Simulation summary

* the reaction CH2OH* → CH2* + OH* on Rh(111): RPBE//rev-vdW-DF2 (remark: not checked against measurements) ΔE_rxn (species adsorbed separately) -0.03 eV
* quartz (SiO2) (P3221), interstitial O paired with C incorporated on the Si sublattice (O(i)–C(Si)), charge 0, C1 symmetry, local vibrational mode: the 3rd highest of 5, mainly a stretch of O-O, in a phonon gap: r²SCAN (remark: its lab check passed, but had no case like this) harmonic vibrational frequency 965 cm⁻¹, harmonic wavenumber ν̃ with the defect's carbon-12 atom replaced by carbon-13 961 cm⁻¹, harmonic frequency ω with the defect oxygen atom labeled as ¹⁸O instead of ¹⁶O 943 cm⁻¹, ω_harm (¹⁶O → ¹⁸O at an O 1.45 Å from the defect O) 947 cm⁻¹
* β-Si3N4, Ti incorporated on the Si sublattice (TiSi), charge -1, spin 1/2, about Cs symmetry, nucleus: Si with 4 N at 1.67 to 1.74 Å, 3.13 Å from the atom with the most spin: DD-PBE0 on HSE06 geometries atomic spin population (Voronoi partitioning) 0.004 electrons
* gaseous TiEtCl⁻, quartet, rearranged, anion of: chloro(ethyl)titanium: r²SCAN-D4//ωB97X-D3(BJ) (remark: the doublet is spin-contaminated, so the true gap may differ much; a ground state's spin is unsure) ΔE_elec (doublet − quartet) 0.15 eV
* gaseous SiHF2Br, name: bromodifluorosilane: CCSD(T)//ωB97X-D3(BJ) (remark: not checked against measurements) electron affinity (adiabatic) 0.04 eV, anion vertical detachment energy 2.44 eV
* Ge(100)-(2×1) surface with every surface dimer terminated by one H per atom, etch step (*Ge)2(*GeH)GeH + N2O(g) → (*Ge)(*GeH)GeH-O-*Ge + N2(g) (N2O inserting O into the Ge-Ge back bond), 1.28 nm² cell: rev-vdW-DF2//r²SCAN+rVV10 (remark: not checked against measurements; other bonds change too) ΔE (separated reactants → separated products) -2.25 eV, energy of reaction from the isolated reactants to the adsorbed products, without desorption -2.35 eV, E_des(product) 0.10 eV
* clean Si(001)-2×1, reaction SiH2Cl2(g) → SiHCl2* + H* (dissociative adsorption) at neighbouring atoms of two dimers in one row (bare Ge and bare Ge), 2.36 nm² cell: transition-state theory on HSE06-D3(BJ)//r²SCAN+rVV10 (remark: r2SCAN+rVV10 missed its lab check on barriers; a state with two lone dangling bonds may have a lower, spin-polarized form) lg(k/s⁻¹), adsorbed state → TS, at 800 °C 9.5, lg(k/s⁻¹), adsorbed state → TS, at 1000 °C 9.8
* transition state of the gas-phase reaction Si(CH3)2(N(CH3)2)2 + Si(NH2)4 → Si(CH3)2(N(CH3)2)(NHSi(NH2)3) + HN(CH3)2, singlet path; second reactant: a molecular model of an amino group; surface modeled: silicon nitride: ωB97X-D3(BJ) length of the forming H–N bond 1.10 Å, Mayer bond index for the forming H-N bond 0.72
* conversion of adsorbed TaI5 and adsorbed SiCl3 into adsorbed TaI4 and adsorbed SiCl3I on Si-terminated TaSi2(10-12): harmonic transition-state theory on optB88-vdW//rev-vdW-DF2 (remark: the same calculation in rev-vdW-DF2 missed its lab check on barriers; the barrier may be far too high, as the path may not begin at the reactant's lowest pose; only an estimate, as no saddle converged; further bonds break past the saddle) log10 of the forward rate coefficient in s⁻¹ per surface site at 200 °C, for unit coverages of the reactants 4.1, log10 of the forward rate coefficient in s⁻¹ per surface site at 300 °C, for unit coverages of the reactants 5.6, log10 of the forward rate coefficient in s⁻¹ per surface site at 400 °C, for unit coverages of the reactants 6.6, log10 of the site-normalized backward rate constant in s⁻¹ at unit coverages, 300 °C 5.9
* Σ37 (743)[-111] symmetric tilt grain boundary in CsCl-type RuAl: RPBE (remark: not checked against measurements; may depend on the cell's size) grain boundary energy per unit area 1.202 J/m2
* Al0.25Ga0.75N with Si3N4 films on its polar faces, N atom (bonded to 3 Si at 1.76 to 1.82 Å; 3.3 Å from the defect's centre; 1.5 Å into the amorphous Si3N4 from the interface at the N face (000-1) of Al0.25Ga0.75N) at an N vacancy (charge +1; 1.4 Å into the amorphous Si3N4 from the interface at the N face (000-1) of Al0.25Ga0.75N) in a stack: HSE06 ΔSCF (remark: atoms' shifts narrowly missed their lab check; one small model of the interface; atoms move off their sites) N 1s BE shift vs. the same atom without the defect 0.13 eV
* clean Si(001)-(2×1) apart from the reaction site, reaction C2H5* → H* + C2H4(g) (β-hydride elimination; the group's β H atom goes to a surface Si atom that is two bonds from its site) at the two atoms of one dimer (Si-C2H5 and Si-H), 2.36 nm² cell: transition-state theory on r²SCAN+rVV10 (remark: not checked against measurements; a state with two lone dangling bonds may have a lower, spin-polarized form) log10 of the rate constant in s⁻¹ at 400 °C 0.2, log10 of the rate constant in s⁻¹ at 600 °C 3.2, log10 of the rate constant in s⁻¹ at 800 °C 5.1, log10 of the rate constant in s⁻¹ at 1000 °C 6.4